Calculated properties

PBEsol+U predicts that V2MgO5 (space group Cmcm) has a largest on-site spin moment of 0.792 Bohr magnetons. AM05 gives GaMnInF6 (space group P312) (+1.5% biaxial strain parallel to (0001)) a largest on-site spin moment of 4.613 Bohr magnetons, a total energy per atom referenced to zero strain of 2.198 meV/atom and an average in-plane stress (σxx + σyy)/2 (tensile > 0) of 1.375 GPa.